Within CCSD(T)//PBE0-D3(BJ), the gas-phase reaction SnCl3(OMe) → SnHCl3 + HCHO (remark: not checked against measurements) is found to have a reaction enthalpy at 298 K of 102.3 kJ/mol. Within PBE0-D3(BJ)//ωB97X-D3(BJ), the gas-phase dissociative ionization e⁻ + MoCl3(PMe3) → MoCl3 + PMe3⁺ + 2 e⁻ (remark: not checked against measurements; a ground state's spin is unsure) is found to have a thermochemical threshold energy at 0 K of 9.14 eV. Bis(ethylcyclopentadienyl)ruthenium adsorbed on a full inhibitor layer of (3-aminopropyl)triethoxysilane (bound by APTES + H* → SiC7H18NO2* + C2H6O; 1.4 per nm²) on non-crystalline SiO$_2$ with 4.1 surface OH groups per square nanometer (1.45 nm² cell) was studied in r2SCAN+rVV10 (remark: not checked against measurements; one patch of a glass that a learned potential made; the slab has a lower form), where its molecular adsorption energy (negative if bound) equals -0.87 eV. Sulfur interstitial at the Lomer edge dislocation in silicon (Si) (Fd$\bar{3}$m, #227) (Burgers vector 1/2⟨110⟩, line along ⟨110⟩, glide plane (001), core structure: 5/7 ring, one defect per 15.4 Å of line) was studied in HSE06 on r2SCAN geometries (remark: the same calculation in r2SCAN missed its lab check; the crystal between the cell's cores is strongly sheared), where its binding energy to the dislocation (positive if they attract, Fermi level 0.23 eV above the valence band) equals 2.80 eV and its binding energy to the dislocation (positive if they attract, Fermi level 0.93 eV above the valence band) equals 2.80 eV. Within r2SCAN with semicore states, the 108 O atoms in amorphous In-Ga oxide (In:Ga = 2:1) (defect-free, quenched sample 2) (remark: such values missed their lab check; a learned potential made the glass) is found to have a mean size of the quadrupole coupling C_Q of ¹⁷O (over all) of 3.39 MHz, a mean size of the quadrupole coupling C_Q of ¹⁷O (over the 45 bonded to 3 metals) of 4.65 MHz and a mean size of the quadrupole coupling C_Q of ¹⁷O (over the 61 bonded to 4 metals) of 2.52 MHz. Within RPBE//r2SCAN+rVV10, dicarbonyl(methylcyclopentadienyl)(nitrosyl)molybdenum adsorbed on bare Pt(111) (1.07 nm² cell) (remark: not checked against measurements; its electronic state is in doubt) is found to have a molecular adsorption energy (negative if bound) of -0.56 eV. Within r2SCAN+rVV10, the band of the C-H stretch of CH3 bonded to N (the 2nd highest in wavenumber of 3 such; one mode per cell) at the reacting site after the step N-H* + HfCp(NMe2)3 → N-Hf(C5H5)(NMe2)2* + HNMe2 on β-Si3N4(0001) with 6.0 NH2 and 6.0 NH per nm² (1.5 nm² cell) (remark: the product may have lower forms) is found to have a mean length of the stretching bonds of 1.092 Å and a Cartesian force constant between the bond's two atoms (along the bond) of 29.8 eV/Å². Within RPBE on r2SCAN+rVV10 geometries, one zinc atom on free-standing monolayer 1H-MoSe$_2$ with a vacancy of one molybdenum and three of its selenium neighbours (cut from the upper face) (remark: the same calculation in r2SCAN+rVV10 missed its lab check) is found to have a binding energy (at its deepest site, against the free atom, positive if bound) of 0.93 eV, an energy relative to the free atom (at the transition state for passing through) of -0.75 eV, an energy relative to an adatom on the pristine sheet (at its deepest site) of -1.06 eV and an energy relative to an adatom on the pristine sheet (at the transition state for passing through) of -0.89 eV. t-phase ZrO$_2$ (space group P42/nmc) with 12.5 cation% In and 12.5 cation% Nb (stress-free, one quasi-random Zr24In4Nb4O64 cell) was studied in r2SCAN+rVV10, where its mean Bader charge of In equals 2.03 e, its mean Bader charge of Zr equals 2.70 e, its mean Bader charge of Nb equals 2.85 e and its mean Bader charge of O equals -1.32 e. Within rev-vdW-DF2//r2SCAN+rVV10, the reaction O-H* + Ru(EtCp)(NC4H4) → O-Ru(NC4H4)* + EtCpH (Ru(EtCp)(NC4H4) = (ethylcyclopentadienyl)(pyrrolyl)ruthenium) on Cu2O(100) with 5.6 bridging OH per nm² (a model of copper's native oxide) (1.43 nm² cell) (remark: not checked against measurements) is found to have a reaction energy (from the separated reactants to the adsorbed products) of 0.59 eV, a reaction energy (from the separated reactants to the separated products) of 1.21 eV and a desorption energy of the gaseous product of 0.62 eV. Within scalar-relativistic r2SCAN, the isolated neutral Ru–Xe diatomic system (lowest electronic state found, spin-unrestricted) is found to have an expectation value of S² (2.4 Å apart) of 2.01, an expectation value of S² (2.6 Å apart) of 6.01, an expectation value of S² (2.8 Å apart) of 6.01, an expectation value of S² (3 Å apart) of 6.00 and an expectation value of S² (3.25 Å apart) of 6.00. An O atom (bonded to 1 In and 2 Zn; 3.43 Å from the defect) at an O vacancy (charge +2; the missing O was bonded to 2 Ga and 1 Zn; nearest metals Ga at 2.1 Å, Zn at 2.4 Å, Zn at 3.1 Å, Ga at 3.2 Å and Zn at 3.5 Å) in amorphous In-Ga-Zn oxide (In:Ga:Zn = 1:1:2) was studied in r2SCAN (remark: not checked against measurements; a learned potential made the glass; without the cell's charged background, about 0.2 eV higher per unit of positive charge; with the core hole its sign may differ), where its initial-state O 1s binding-energy shift (relative to its element's mean in the defect-free film) equals -0.12 eV and its initial-state O 1s binding-energy shift (relative to the same atom without the defect) equals -0.01 eV.